Computed values

C4H8N10O8 (P-1); vdW-DF3-opt2 (remark: doubtful); hole mass (harmonic mean over directions) 6.839 m_e
CoHgC4N4Se4 (I-4, #82), -0.8% biaxial strain in the (001) plane; PBEsol (remark: doubtful: it relaxed to a cell whose proportions differ from the given one's by over 8%); hole mass (harmonic mean over directions) 1.925 m_e; largest spin moment on one atom 2.248 μB; energy relative to the unstrained cell 0.145 meV/atom; mean in-plane stress, positive in tension -0.109 GPa
AlAsSiS (P3m1), +1% biaxial strain in the (0001) plane; r2SCAN+D3(BJ); hole mass (harmonic mean over directions) 0.480 m_e; median energy of the optical transitions 5.101 eV; energy relative to the unstrained cell 2.157 meV/atom; mean in-plane stress, positive in tension 1.549 GPa
C10H10O4Se2 (P-1, #2), on the lattice of C10H10O4S2; r2SCAN+D3(BJ); hole mass (harmonic mean over directions) 1.192 m_e
MgB2SiN4 (I-42m, #121); PBEsol (remark: doubtful); hole mass (harmonic mean over directions) 1.798 m_e
Nb2TaSe6H3 (Cc, #9); rVV10 (remark: doubtful: two programs disagree under rVV10); hole mass (harmonic mean over directions) 2.054 m_e
Ca2SbPO6 (Cmcm, #63); PBEsol; hole mass (harmonic mean over directions) 3.191 m_e
Al4CN2Se (I-42m, #121); mBEEF (remark: doubtful); hole mass (harmonic mean over directions) 0.697 m_e
ordered Ba0.75Sr0.25O (Amm2, #38); MS1; hole mass (harmonic mean over directions) 2.027 m_e
BaP2O4H4 (Ccce, #68); MS-B86bl; hole mass (harmonic mean over directions) 1.544 m_e
GaIn7Se4S4 (P3m1, #156), at 2 GPa; rev-vdW-DF2; hole mass (harmonic mean over directions) 0.166 m_e
AlNaSiSe4 (I-4, #82); v2-sregTM; hole mass (harmonic mean over directions) 1.306 m_e
C6Cl4O2 (P21/c), at 1.5 GPa; LDA; hole mass (harmonic mean over directions) 1.840 m_e
Ag2SrGeS4 (Pmn21, #31), -1.5% biaxial strain in the (100) plane; r2SCAN; hole mass (harmonic mean over directions) 0.838 m_e; energy relative to the unstrained cell 1.478 meV/atom; mean in-plane stress, positive in tension -0.611 GPa
Na3SiTe3 (C2/m, #12); r2SCAN; hole mass (harmonic mean over directions) 0.898 m_e
KSb (P21/c); PBEsol; hole mass (harmonic mean over directions) 1.340 m_e
CuKCs4O2Se (P4/mmm, #123); r2SCAN (remark: doubtful); hole mass (harmonic mean over directions) 2.224 m_e
ferroelectric LiTaO3 (R3c), +2% uniaxial strain along [1-100], other dimensions held; TASK (remark: doubtful); hole mass (harmonic mean over directions) 2.415 m_e
C8H4Cl2N2 (C2/c, #15), at 4 GPa; rVV10; hole mass (harmonic mean over directions) 1.316 m_e
CN2OSe2 (P212121, #19); rev-vdW-DF2 (remark: doubtful); hole mass (harmonic mean over directions) 3.109 m_e
C6H6AlIO2 (P-1, #2); HSE03 (remark: doubtful); hole mass (harmonic mean over directions) 3.874 m_e
ilmenite-type ZnGeO3; r2SCAN; hole mass (harmonic mean over directions) 2.121 m_e
Cu2SrO2 (I41/amd, #141), +2.25% uniaxial strain along [110]; GLLB-SC; hole mass (harmonic mean over directions) 1.136 m_e
ScGa5N6 (Pmm2, #25); LAK; hole mass (harmonic mean over directions) 0.558 m_e
C18H16N2O4 (P-1), at 1.5 GPa; r2SCAN+D3(BJ)-ATM (remark: doubtful); hole mass (harmonic mean over directions) 4.072 m_e
Al2InAsSb2 (Cm, #8); PBEsol (remark: doubtful); hole mass (harmonic mean over directions) 0.122 m_e
C4H10N2S4 (P21/c, #14), +1.5% shear strain between [010] and [001]; r2SCAN+D3(BJ); hole mass (harmonic mean over directions) 1.334 m_e; energy relative to the unstrained cell 0.159 meV/atom; shear stress 0.273 GPa
Hg2PbSSe2 (Cmc21, #36); LDA (remark: doubtful); hole mass (harmonic mean over directions) 1.205 m_e
CO2 (P42/mnm), at 0.5 GPa; rVV10 (remark: doubtful); hole mass (harmonic mean over directions) 2.929 m_e
BeKP (P63/mmc, #194); LDA; hole mass (harmonic mean over directions) 0.407 m_e
K4Pt2Te3Se (Cm), +0.8% biaxial strain in the (100) plane; AM05; hole mass (harmonic mean over directions) 1.464 m_e
CuAg2FrTe2 (C2/m, #12); GAM (remark: doubtful: it relaxed to a cell whose proportions differ from the given one's by over 8%); hole mass (harmonic mean over directions) 0.716 m_e; shear modulus (Hill average) 6.17 GPa; Young's modulus (Hill average) 15.79 GPa; Poisson's ratio (Hill average) 0.280; longitudinal speed of sound in a polycrystal 2.011 km/s